First-principles data

We ran harmonic transition-state theory on optB88-vdW//rev-vdW-DF2 on the reaction CH2NH2* → CHNH2* + H* on Al-terminated NiAl(100) (remark: the same calculation in rev-vdW-DF2 missed its lab check on barriers) and found that its lg(k_fwd/s⁻¹) at 200 °C is -1.1, its lg(k_fwd/s⁻¹) at 300 °C is 1.6, its lg(k_fwd/s⁻¹) at 400 °C is 3.4 and its log10 of the reverse rate constant in s⁻¹ at 300 °C, per site at unit coverages is 1.9.
When the reaction WH2Cp2* + O* → WH2(Cp)* + cyclo[CH(O)CHCHCHCH]* on W(110) is calculated with harmonic transition-state theory on optB88-vdW//rev-vdW-DF2 (remark: the same calculation in rev-vdW-DF2 missed its lab check on barriers; an adsorbate's ring lies on the surface, and has nearly left its metal; the saddle is only one stage's, and another may be higher; a lower path, on which other bonds change too, may exist; DFT didn't follow the whole path), the log10 of the forward rate constant in site⁻¹ s⁻¹ at 200 °C and unit coverages is -11.3, the log10 of the forward rate constant in site⁻¹ s⁻¹ at 300 °C and unit coverages is -7.2 and the log10 of the forward rate constant in site⁻¹ s⁻¹ at 400 °C and unit coverages is -4.3.
When the formation of SiClI* and I* from adsorbed SiClI2 on (010)-oriented ScSi with Sc/Si surface termination (Miller indices for c < a < b) is calculated with harmonic transition-state theory on optB88-vdW//rev-vdW-DF2 (remark: the same calculation in rev-vdW-DF2 missed its lab check on barriers; further bonds break past the saddle), the lg(k_fwd/s⁻¹) at 200 °C is 12.2, the lg(k_fwd/s⁻¹) at 300 °C is 12.2, the lg(k_fwd/s⁻¹) at 400 °C is 12.2 and the log10 of the reverse rate constant in s⁻¹ at 300 °C, per site at unit coverages is 3.4.
We ran harmonic transition-state theory on RPBE//rev-vdW-DF2 on the reaction Ni(tmeda)Cl2* + SiH3* → Ni(tmeda)Cl* + SiH3Cl* on Ni/Si-terminated NiSi(010) (axes b < a < c) (tmeda: tetramethylethylenediamine) (remark: a pose with a barely broken bond is lower; the path may rise further; may include a sideways shift of the top layer, which this method favours; only an estimate, as no saddle converged) and found that its log10 of the forward rate constant in site⁻¹ s⁻¹ at 200 °C and unit coverages is 7.0, its log10 of the forward rate constant in site⁻¹ s⁻¹ at 300 °C and unit coverages is 7.9 and its log10 of the forward rate constant in site⁻¹ s⁻¹ at 400 °C and unit coverages is 8.6.
When the reaction Al(C2H5)2(EtCp)* → Al(C2H5)2* + (EtCp)* on Al/Ru-terminated RuAl(110) is calculated with harmonic transition-state theory on r2SCAN+rVV10//rev-vdW-DF2 (remark: the same calculation in rev-vdW-DF2 missed its lab check on barriers; an adsorbate's ring lies on the surface, and has nearly left its metal; the slab's lower magnetic state isn't used), the lg(k_fwd/s⁻¹) at 200 °C is 11.2, the lg(k_fwd/s⁻¹) at 300 °C is 11.8 and the lg(k_fwd/s⁻¹) at 400 °C is 12.1.
When the reaction MoH2Cp2* → MoH2(cyclo[CCHCHCHCH])(Cp)* + H* on Mo(110) precovered with 11.4 H per nm² (surface cell area 1.75 nm²) is calculated with harmonic transition-state theory on RPBE//rev-vdW-DF2 (remark: an adsorbate's ring lies on the surface, and has nearly left its metal; an adsorbed state may be short-lived; the barrier may be far too high, as the path may not begin at the reactant's lowest pose; may be too fast, as any rise to the separated fragments isn't counted), the lg(k_fwd/s⁻¹) at 200 °C is 3.9, the lg(k_fwd/s⁻¹) at 300 °C is 5.5 and the lg(k_fwd/s⁻¹) at 400 °C is 6.7.
When the surface reaction Rh(MeNC(Me)NMe)(CO)2(a) → Rh(CH3NC(CH3)NCH2)(CO)2(a) + H(a) on Rh(111) with a preadsorbed Si density of 10.2 nm⁻² (1.57 nm² cell, Me-amd: N,N'-dimethylacetamidinate) is calculated with harmonic transition-state theory on optB88-vdW//rev-vdW-DF2 (remark: the same calculation in rev-vdW-DF2 missed its lab check on clean surfaces' barriers; the surface itself rearranges; may be too fast, as any rise to the separated fragments isn't counted), the lg(k_fwd/s⁻¹) at 200 °C is -0.5, the lg(k_fwd/s⁻¹) at 300 °C is 1.8 and the lg(k_fwd/s⁻¹) at 400 °C is 3.5.
We ran harmonic transition-state theory on optB88-vdW//rev-vdW-DF2 on the dissociation of SiI2N(C(CH3)(NCH(CH3)2))(CH(CH3)2)* into SiIN(C(CH3)(NCH(CH3)2))(CH(CH3)2)* and I* on Co/Si-terminated CoSi2(110) (remark: the same calculation in rev-vdW-DF2 missed its lab check on barriers; the saddle has no imaginary mode on a rigid slab) and found that its lg(k_fwd/s⁻¹) at 200 °C is 10.3, its lg(k_fwd/s⁻¹) at 300 °C is 10.7, its lg(k_fwd/s⁻¹) at 400 °C is 11.0 and its log10 of the reverse rate constant in s⁻¹ at 300 °C, per site at unit coverages is 8.7.
We ran harmonic transition-state theory on RPBE//rev-vdW-DF2 on adsorbed HI splitting into H* and I* on the Mo/Si-terminated (110) facet of tetragonal MoSi2 and found that its lg(k_fwd/s⁻¹) at 200 °C is 11.4, its lg(k_fwd/s⁻¹) at 300 °C is 11.6, its lg(k_fwd/s⁻¹) at 400 °C is 11.8, its log10 of the reverse rate constant in s⁻¹ at 300 °C, per site at unit coverages is 1.6 and its log₁₀ of the surface reaction probability per collision from the gas phase at 300 °C is -1.4.
We ran harmonic transition-state theory on RPBE//rev-vdW-DF2 on the splitting of surface-bound CH3CH(CH3)OH into surface-bound CH3CH(CH3)O and one H adatom on Ru(0001) with C6H5C2H5 preadsorbed at an areal density of 1.3 nm⁻² (1.59 nm² cell, PhEt: ethylbenzene) (remark: may be too fast, as any rise to the separated fragments isn't counted; the reactant is unbound in this method, so this means little) and found that its lg(k_fwd/s⁻¹) at 200 °C is 7.4, its lg(k_fwd/s⁻¹) at 300 °C is 8.3 and its lg(k_fwd/s⁻¹) at 400 °C is 9.0.
We ran harmonic transition-state theory on optB88-vdW//rev-vdW-DF2 on the dissociation of adsorbed (CH3)3CNH2 into CH3C(CH2)(CH3)NH2* and H* on Ir(111) bearing 1.9 hexafluoroacetylacetonate per nm² (1.61 nm² cell, hfac: hexafluoroacetylacetonate) (remark: the same calculation in rev-vdW-DF2 missed its lab check on clean surfaces' barriers; may be too fast, as any rise to the separated fragments isn't counted) and found that its lg(k_fwd/s⁻¹) at 200 °C is 6.0, its lg(k_fwd/s⁻¹) at 300 °C is 7.2 and its lg(k_fwd/s⁻¹) at 400 °C is 8.0.
We ran harmonic transition-state theory on r2SCAN+rVV10//rev-vdW-DF2 on the elementary step Ta(CH3)3Cl2* → Ta(CH2)(CH3)2Cl2* + H* on the Si termination of TaSi2(10-12) at 6.5 nm⁻² I precoverage (surface cell area 1.53 nm²) (remark: the same calculation in rev-vdW-DF2 missed its lab check on clean surfaces' barriers; the surface itself rearranges; an adsorbed state may be short-lived; the layer rearranges into a higher form than its reference, and a lower one may exist; the search may have missed a lower arrangement of the layer; may be too fast, as any rise to the separated fragments isn't counted) and found that its lg(k_fwd/s⁻¹) at 200 °C is -13.7, its lg(k_fwd/s⁻¹) at 300 °C is -9.5 and its lg(k_fwd/s⁻¹) at 400 °C is -6.5.
We ran harmonic transition-state theory on RPBE//rev-vdW-DF2 on the reaction Al(N(CH3)2)* → Al* + N(CH3)2* on Al/Cu-terminated θ-CuAl2(101) and found that its lg(k_fwd/s⁻¹) at 200 °C is 8.8, its lg(k_fwd/s⁻¹) at 300 °C is 9.5, its lg(k_fwd/s⁻¹) at 400 °C is 10.1 and its log10 of the reverse rate constant in s⁻¹ at 300 °C, per site at unit coverages is 9.4.
When the reaction NiCpN* → Ni(Cp)* + N* on Al-terminated Ni2Al3(10-11) is calculated with harmonic transition-state theory on optB88-vdW//rev-vdW-DF2 (remark: the same calculation in rev-vdW-DF2 missed its lab check on barriers), the lg(k_fwd/s⁻¹) at 200 °C is 8.1, the lg(k_fwd/s⁻¹) at 300 °C is 9.0, the lg(k_fwd/s⁻¹) at 400 °C is 9.5 and the log10 of the reverse rate constant in s⁻¹ at 300 °C, per site at unit coverages is -5.9.
We ran harmonic transition-state theory on rev-vdW-DF2 on breakdown of Hf(HCl)(NH2)Cl2 already adsorbed on Hf/N-terminated HfN(100) into Hf(NH2)Cl2* and HCl* (remark: this method missed its lab check on barriers; freeing the products takes more than this barrier; a reactant or product has no intact minimum; further bonds break past the saddle) and found that its lg(k_fwd/s⁻¹) at 200 °C is 9.9, its lg(k_fwd/s⁻¹) at 300 °C is 10.3 and its lg(k_fwd/s⁻¹) at 400 °C is 10.6.
We ran harmonic transition-state theory on r2SCAN+rVV10//rev-vdW-DF2 on the reaction CoH(PF3)4* → CoH(PF3)3* + PF3* on Co/Si-terminated CoSi(100) precovered with 5.1 CH3 per nm² (1.56 nm² cell) (remark: the same calculation in rev-vdW-DF2 missed its lab check on clean surfaces' barriers; it may split as it lands; only an estimate, as no saddle converged; the slab's lower magnetic state isn't used; may be too fast, as any rise to the separated fragments isn't counted) and found that its lg(k_fwd/s⁻¹) at 200 °C is -5.0, its lg(k_fwd/s⁻¹) at 300 °C is -2.2 and its lg(k_fwd/s⁻¹) at 400 °C is -0.2.